First-principles data

Within PBE, Ge2SiC (R3m, #160) (pressurized to 9 GPa) is found to have a density of 5.281 g/cm³, a mean distance to the nearest neighbour of 2.046 Å, a shortest distance from C to its first shell of neighbours of 1.817 Å, a longest distance from C to its first shell of neighbours of 2.069 Å and a change in volume of -10.75 %.
YPdGe (F-43m, #216) was studied in PBE, where its density equals 6.696 g/cm³, its mean distance to the nearest neighbour equals 2.784 Å, its lattice constant a equals 6.430 Å and its mean distance from the Ge site to its 4 nearest neighbours equals 2.784 Å.
Within LDA, zinc-blende HgSe (F-43m) (remark: doubtful) is found to have a density of 8.295 g/cm³. Measurements on it find a density of 8.26 g/cm³ (298 K).
Within PBE, BiFeTe3 (Pm-3m, #221) is found to have a density of 7.857 g/cm³, a mean distance to the nearest neighbour of 2.790 Å, a lattice constant a of 5.153 Å and a mean distance from the Bi site to its 12 nearest neighbours of 3.644 Å.
Within PBEsol, Cs4Sb3Cl3 (Cm) is found to have a density of 3.620 g/cm³, a mean distance to the nearest neighbour of 3.137 Å, a lattice constant a of 11.76 Å, a lattice constant b of 9.473 Å, a lattice constant c of 9.494 Å and a β of the conventional cell of 119.5 °.
Within PBE, BaSrHf2O6 (P4/mmm, #123) is found to have a density of 7.681 g/cm³, a mean distance to the nearest neighbour of 2.257 Å, a lattice constant a of 4.185 Å, a lattice constant c of 8.369 Å and a mean distance from the Hf site to its 6 nearest neighbours of 2.092 Å.
Al2ZnSnO6 (P-6m2, #187) was studied in PBEsol, where its density equals 5.006 g/cm³, its mean distance to the nearest neighbour equals 1.950 Å, its lattice constant a equals 3.289 Å, its lattice constant c equals 11.83 Å and its mean distance from the Al site to its 3 nearest neighbours equals 1.972 Å.
Within rev-vdW-DF2, ordered HgSe0.5Te0.5 (C2/m, #12) is found to have a density of 9.321 g/cm³, a mean distance to the nearest neighbour of 2.914 Å, a lattice constant a of 13.18 Å, a lattice constant b of 4.143 Å, a lattice constant c of 8.280 Å and a β of the conventional cell of 106.7 °.